Computed values

## Ni5Ga3/GaN(0001)
r²SCAN results
interface energy: 1.66 J/m²

## Hf3Al3C5(0001) deposited on TeO2(101)
r2SCAN+rVV10 results
shortest distance across: 1.76 Å
interface dipole: -0.40 eV

## R-3m Ca2AsI(10-14) on I-43d Th3P4(100)
r2SCAN+rVV10 with HSE06 band edges results
valence offset (film less substrate): -0.34 eV
conduction offset (film less substrate): 1.22 eV

## Pt3Sn/H-terminated diamond(100)
r2SCAN with HSE06 band edges results
remark: this method failed its lab check
electron barrier: 4.74 eV
hole barrier: 0.56 eV

## film of CuAu(101) on tetragonal zirconia-type ZrO2(001)
r2SCAN+rVV10 results
remark: this method failed a lab check: a work of adhesion's change between two substrates
work of separation: 0.81 J/m²
work of adhesion (at most twice the metal's surface energy): 0.81 J/m²
contact angle: 115 degrees

## Yb/InAlP2(001)
r2SCAN with HSE06 band edges results
remark: this method failed a lab check: a barrier's change between two contacts on one III–V crystal; this method failed a lab check: a barrier's change between two nitrides or other such compounds on Si or Ge
electron barrier: 0.61 eV
hole barrier: 1.62 eV

## NbB2(11-20)/RbBr(100) Schottky contact
r2SCAN+rVV10 with HSE06 band edges results
remark: this method failed a lab check: a barrier's change between two metals on one substrate
electron barrier: 1.76 eV
hole barrier: 3.60 eV

## a-Ta0.9Al0.1O2.4 on Si
r²SCAN results
remark: a learned potential made the glass; this method failed its lab check
insulator density: 6.533 g/cm³
insulator's optical permittivity: 3.785

## a-Ti0.6Zn0.4O1.6 on SiGe
dielectric-dependent PBE0 results
remark: a learned potential made the glass; this method failed its lab check
calculated insulator gap: 4.931 eV

## ReSi/Si(110), with interfacial Zr
r2SCAN with HSE06 band edges results
remark: this method failed its lab check
electron barrier: 0.56 eV
hole barrier: 0.56 eV

## F-43m BP(110) on Cmce BaSiN2(010)
r2SCAN+rVV10 results
work of separation: 0.70 J/m²
shortest distance across: 3.43 Å
interface dipole: 2.99 eV

## Pnma SrCaSi(100) on I41/amd TbPO4(110)
r2SCAN+rVV10 with HSE06 band edges results
remark: 4f levels left out
valence offset (film less substrate): 5.71 eV
conduction offset (film less substrate): -1.36 eV

## interface of β-(AlxIn1−x)2O3 (x = 0.75) with β-AlGaO3, strained to β-Ga2O3 (010)
a dielectric-dependent hybrid+SOC results
remark: this method failed a lab check: barrier for holes
hole barrier from the first layer into the second: -0.233 eV

## amorphous Ge0.8Si0.2O2 on 4H-SiC
r2SCAN with hybrid band edges results
remark: a learned potential made the glass
hole barrier: 3.398 eV

## crystalline TaC on an a-HfSiO4 substrate, with 2 interfacial O atoms per nm²
r²SCAN results
remark: a learned potential made the glass; this method failed its lab check
effective work function: 5.038 eV

## BaF2(111) deposited on TiC(100)
r2SCAN+rVV10 results
remark: an idealized interface; this method failed its lab check
inverse interface capacitance with relaxed ions: 0.2 m²/F
added equivalent oxide thickness with relaxed ions: 0.1 Å